Calculated properties

PBE predicts that ordered Hf₀.₅Ti₀.₅MoC₂ (C2/m) has a softest optical mode frequency at q = 0 (negative if unstable) of 115.5 1/cm. PET-OMat-S (machine-learned potential) gives InAlB2Sb4 (Cm) a softest optical mode frequency at q = 0 (negative if unstable) of 26.74 1/cm. PBEsol gives TiVO₄ (P4̄2₁m) a softest optical mode frequency at q = 0 (negative if unstable) of 65.81 1/cm. SevenNet-l3i5 (machine-learned potential) gives Hf2TiC3 (Immm) a softest optical mode frequency at q = 0 (negative if unstable) of 131.4 1/cm. r²SCAN predicts that AgCuNiSn (F-43m) has a softest optical mode frequency at q = 0 (negative if unstable) of 129.5 1/cm. PET-OMAD-S+D3(BJ) (machine-learned potential) gives BiSbSeTe₂ (R3m) a softest optical mode frequency at q = 0 (negative if unstable) of 49.38 1/cm. PET-OMAD-S (machine-learned potential) predicts that YSc2AlN4 (Cm) has a softest optical mode frequency at q = 0 (negative if unstable) of 180.4 1/cm. PBEsol predicts that TiNb3Ru6Al2 (P-3m1) has a softest optical mode frequency at q = 0 (negative if unstable) of 103.3 1/cm. PBE predicts that VTaC₂ (P4/mmm) has a softest optical mode frequency at q = 0 (negative if unstable) of 197.7 1/cm. Stillinger-Weber (force field) predicts that ordered Cd₀.₄Zn₀.₆S₀.₆Se₀.₄ (R3m) has a softest optical mode frequency at q = 0 (negative if unstable) of 46.07 1/cm. SevenNet-l3i5 (machine-learned potential) gives Li₂NbBiO₆ (R3̄) a softest optical mode frequency at q = 0 (negative if unstable) of 112.0 1/cm. EAM (force field) predicts that CoNiCu (I4mm) has a softest optical mode frequency at q = 0 (negative if unstable) of 165.8 1/cm. PET-OMAD-S+D3(BJ) (machine-learned potential) predicts that MgZn₂S₂Se (P3m1) has a softest optical mode frequency at q = 0 (negative if unstable) of 48.12 1/cm. PET-OMat-S (machine-learned potential) gives InBNP (R3m) a softest optical mode frequency at q = 0 (negative if unstable) of 137.6 1/cm. PET-OMat-S (machine-learned potential) predicts that PdNiIn₃ (P3m1) has a softest optical mode frequency at q = 0 (negative if unstable) of 88.04 1/cm. PET-OMat-S (machine-learned potential) predicts that InGa4As3Sb2 (Imm2) has a softest optical mode frequency at q = 0 (negative if unstable) of 39.51 1/cm.